monoclinic Sr6Si2O [P2_1/c] / r2SCAN meta-GGA / average volume per atom: 31.5 Å^3/atom
cubic Y2MgSe4 [Fd-3m] / HSE06 hybrid DFT / average volume per atom: 28.1 Å^3/atom
Y2ZnSi3 [Imm2] / r2SCAN meta-GGA / average volume per atom: 19.1 Å^3/atom
Ti2AsTe2 [R-3m] / optB86b-vdW / average volume per atom: 22.6 Å^3/atom